Compound  Symmetry  Case  Functional  Remark  Only stable charge [e]
wurtzite gallium nitride  P63mc  hydrogen interstitial adjacent to a carbon substitutional on nitrogen  HSE06  shallow levels aren't counted  0
zinc-blende GaAs  F-43m  Si on Ga's site  HSE06  shallow levels aren't counted  1
wurtzite ZnO  P63mc  F on O's site next to Li on Zn's site  HSE06  shallow levels aren't counted  0
diamond cubic silicon  Fd-3m  germanium on a lattice site adjacent to boron on a lattice site  HSE06  shallow levels aren't counted  -1